Simulation summary

B3LYP predicts that delafossite CuInO2 (R-3m) (remark: the highest polar mode's) has a TO phonon at Γ of 591 cm⁻¹. r2SCAN0 gives double perovskite Ba2MgWO6 (Fm-3m, No. 225) (remark: the highest polar mode's) a TO phonon at Γ of 606 cm⁻¹. As measured, BaSe (Fm-3m) has a zone-centre TO phonon of 100 cm⁻¹. r2SCAN-L gives rock-salt BaSe a TO phonon at Γ of 107 cm⁻¹. r2SCANh predicts that Li2ZrF6 (P-31m) (remark: the highest polar mode's) has a TO phonon at Γ of 499 cm⁻¹. Experimentally, EuTe (Fm-3m) has a zone-centre TO phonon of 111.7 cm⁻¹ (2 K, IR measurements). revPBE gives rock-salt EuTe (Fm-3m) a TO phonon at Γ of 101 cm⁻¹. revPBE predicts that rutile SnO2 (P4_2/mnm, No. 136) (remark: the highest polar mode's) has a TO phonon at Γ of 533 cm⁻¹. B3LYP predicts that chalcopyrite AgGaS2 (I-42d) (remark: the highest polar mode's) has a TO phonon at Γ of 337 cm⁻¹. HSE06+D3 gives YVO4 (I4_1/amd, No. 141) (remark: the highest polar mode's) a TO phonon at Γ of 844 cm⁻¹. PBE+D3 predicts that Ca12Al14O33 (I-4, No. 82) (remark: the highest polar mode's) has a TO phonon at Γ of 909 cm⁻¹. When CdS (P63mc) is measured, the zone-centre TO phonon is 234 cm⁻¹ (wurtzite, A1, Raman spectroscopy). revPBE gives wurtzite CdS (remark: the highest polar mode's) a TO phonon at Γ of 209 cm⁻¹. Measurements on CeO2 (Fm-3m) find a zone-centre TO phonon of 274 cm⁻¹ (F1u mode). DFT-PBEsol predicts that ceria (CeO2) has a TO phonon at Γ of 276 cm⁻¹. In experiments on NaF (Fm-3m), the zone-centre TO phonon is 247 cm⁻¹ (NaCl structure, 298 K, IR reflectivity analysis). OFR2 predicts that rock-salt NaF (Fm-3m) has a TO phonon at Γ of 264 cm⁻¹.